Calculated properties

a single Co adatom on one layer of pseudomorphic Cu on Pt(111) was studied in r2SCAN+rVV10 (remark: this method missed its lab check on metal adatoms; it's partly embedded in the top layer; the program warned about an electronic state; the added element's arrangement is assumed), where its Ead, free-atom reference (negative for exothermic adsorption) equals -3.410 eV.
a single Si atom adsorbed on monolayer 1T-PtSe₂ was studied in r2SCAN+rVV10 (remark: not checked against measurements; the adatom is metastable, as it's lower once it enters or rearranges the surface), where its Ead, free-atom reference (negative for exothermic adsorption) equals -2.697 eV.